Simulation summary

formula  space group  case  method  result  experimental value
barium nickel vanadium oxide BaNi₂V₂O₈  No. 148  -  PBE  mass density 4.74 g/cm3; ΔE vs. competing phases 36 meV/atom; crystal binding energy relative to isolated atoms 5.68 eV/atom  -
B₂Be₂CaO₆  No. 15  -  r2SCAN  mass density 2.80 g/cm3; ΔE vs. competing phases 44 meV/atom; crystal binding energy relative to isolated atoms 6.46 eV/atom  -
cesium thallium chloride CsTl₃Cl₄  No. 229  -  r²SCAN+rVV10  mass density 6.35 g/cm3; ΔE vs. competing phases 22 meV/atom; crystal binding energy relative to isolated atoms 3.11 eV/atom  -
potassium neptunium oxide KNp₂O₇  No. 63  -  r2SCAN  mass density 7.07 g/cm3; ΔE vs. competing phases 139 meV/atom; crystal binding energy relative to isolated atoms 5.58 eV/atom  -
lithium gadolinium tungsten oxide LiGdW₂O₈  No. 13  -  r²SCAN+U  mass density 7.39 g/cm3; ΔE vs. competing phases -11 meV/atom  -
FeO  I-4m2  -  r²SCAN+rVV10  mass density 5.18 g/cm3; ΔE vs. competing phases 249 meV/atom; crystal binding energy relative to isolated atoms 5.10 eV/atom  FeO (Fm-3m): density 5870 kg/m³, or 5.87 g/cm³, cohesive energy 933 kJ/mol (internal energy at 298 K, from thermochemical data)
Ce2In4GaBi  I4/mmm  -  r2SCAN  mass density 8.11 g/cm3; crystal binding energy relative to isolated atoms 3.36 eV/atom; total DOS at the Fermi energy 0.705 per eV per atom  -
barium bismuth copper sulfide BaBiCuS₃  No. 63  -  r2SCAN  mass density 5.81 g/cm3; ΔE vs. competing phases -8 meV/atom; crystal binding energy relative to isolated atoms 3.94 eV/atom  -
zirconium niobium molybdenum boride Zr₂Nb₂MoB₄  No. 71  without spin polarization  r2SCAN  mass density 7.38 g/cm3; crystal binding energy relative to isolated atoms 6.76 eV/atom; total DOS at the Fermi energy 0.44 per eV per atom  -
BaRaS₄Si  No. 62  -  r²SCAN+rVV10  mass density 4.66 g/cm3; ΔE vs. competing phases -9 meV/atom; crystal binding energy relative to isolated atoms 4.91 eV/atom  -
barium gold antimonide Ba₂AuSb  No. 225  -  r2SCAN  mass density 6.97 g/cm3; ΔE vs. competing phases 16 meV/atom; crystal binding energy relative to isolated atoms 3.63 eV/atom  -
Ti5Ni3  P63/mcm  -  r2SCAN  mass density 6.00 g/cm3; ΔE vs. competing phases 31 meV/atom; crystal binding energy relative to isolated atoms 4.95 eV/atom; total DOS at the Fermi energy 1.05 per eV per atom  -
lithium iron fluoride Li₂FeF₄  No. 5  -  r²SCAN+U  mass density 3.20 g/cm3; ΔE vs. competing phases 63 meV/atom  -
sodium lanthanum sulfide NaLaS₂  No. 194  -  r²SCAN+rVV10  mass density 3.64 g/cm3; ΔE vs. competing phases 35 meV/atom; crystal binding energy relative to isolated atoms 4.98 eV/atom  -
GeK₂MgS₄  No. 82  -  r2SCAN  mass density 2.39 g/cm3; ΔE vs. competing phases 30 meV/atom; crystal binding energy relative to isolated atoms 3.61 eV/atom  -
thallium lead tantalum oxide TlPb₂Ta₃O₁₀  No. 38  -  r2SCAN  mass density 9.12 g/cm3; crystal binding energy relative to isolated atoms 6.22 eV/atom  -